Calculated properties

According to rVV10, GeScSb3S7 (P3m1) (-1% uniaxial strain along [0001]) has an avg. transverse strain εT of 0.170 %.
At the PBEsol level, B2NP (P3m1, no. 156) (+2% uniaxial strain along [0001]) shows an avg. transverse strain εT of -0.229 %.
According to PBEsol, sodium lithium hydride (NaLi2H3) (P-3m1, no. 164) (+1% uniaxial strain along [11-20]) has an avg. transverse strain εT of -0.129 %.
At the PBEsol level, Li2Co3TaO8 (R-3m) (+1% uniaxial strain along [0001]) shows an avg. transverse strain εT of -0.245 %.
At the PBE level, SiGe11 (P3m1, no. 156) (-1.5% uniaxial strain along [11-20]) shows an avg. transverse strain εT of 0.249 %.
According to PBE, Hf2Ta5C7 (I4/mmm) (+3% uniaxial strain along [110]) has an avg. transverse strain εT of -0.424 %.
According to PBE, sodium iron arsenide (NaFeAs) (P4/nmm, no. 129) (+1% uniaxial strain along [001]) (remark: doubtful) has an avg. transverse strain εT of -0.181 %.
At the PBE level, cadmium zinc oxide (Cd3Zn2O5) (R-3m, no. 166) (+1% uniaxial strain along [0001]) shows an avg. transverse strain εT of -0.320 %.
At the PBE+D3(BJ) level, PbSi4C7 (P-6, no. 174) (-1.5% uniaxial strain along [1-100]) shows an avg. transverse strain εT of 0.315 %.
According to PBEsol, zinc tungsten oxide (ZnWO3) (R-3c, no. 167) (+1.5% uniaxial strain along [11-20]) has an avg. transverse strain εT of -0.663 %.
According to rev-vdW-DF2, WMo3SeTe7 (P3m1, no. 156) (-1.5% uniaxial strain along [11-20]) has an avg. transverse strain εT of 0.291 %.
At the PBEsol level, tin silicide (Sn3Si7) (R3m, no. 160) (+1% uniaxial strain along [11-20]) shows an avg. transverse strain εT of -0.268 %.
At the PBE level, hexagonal GaP (+2.4% uniaxial strain along [11-20]) shows an avg. transverse strain εT of -0.496 %.
At the PBEsol level, tetragonal rutile VO2 (-1.2% uniaxial strain along [001]) shows an avg. transverse strain εT of 0.336 %.
At the PBEsol level, Fe2PtNi5 (P4/mmm) (-0.5% uniaxial strain along [001]) shows an avg. transverse strain εT of 0.185 %.
According to PBE, CdZnSeTe (P3m1) (-3% uniaxial strain along [1-100]) has an avg. transverse strain εT of 0.921 %.